Computed values

DFT (LDA) run on Si7Sb (space group Amm2), middle pair finished: calculated E_gap (HOMO-LUMO) = 0.000 eV
DFT (LDA) run on TlPb, slab cut parallel to the (11-20) plane, approximately 10 Å thick, {110} in cubic notation, with indium replacing the outermost lead finished: mean nearest-neighbour (NN) spacing = 3.221 angstrom, distance between the outermost atomic planes = 8.211 angstrom, minimum distance d_min from a substitution site to any atom in the rest of the slab = 3.145 angstrom
PET-OMat-S (machine-learned potential) run on TaNbCN (space group No. 156), Ta_Nb^{×}, 36-site supercell, all Δμ = 0 relative to the elemental phases finished: defect formation enthalpy ΔH_f = -0.15 eV
MACE-MPA-0 (machine-learned potential) run on Ta2VB6 (space group No. 166), Vac_V^{×}, 36-site supercell, all Δμ = 0 relative to the elemental phases finished: defect formation enthalpy ΔH_f = 2.55 eV
HSE06@PBE run on Ta2O5 (tantalum(V) oxide) (space group No. 65), (0 1 0) slab, 6.6-Å-thick slab finished: calculated band-gap energy = 3.81 eV [observed: bulk Ta2O5 (phase not stated): band gap 4.0 eV (approximate)]
DFT-PBE run on HfWO4(1 0 1) surface (space group No. 123), 11.4-Å-thick slab finished: work function Φ = 3.80 eV
vdW-DF2 run on Sn2S2SeTe (space group P1), neutral Se vacancy (site 1 of 2), 24-atom cell finished: density of states N(E) averaged over approximately E_F ± 0.4 eV = 0.334 states/eV per atom
hybrid DFT (HSE06) run on La3LuO6 (space group No. 8) finished: calculated minimum direct energy gap = 5.456 eV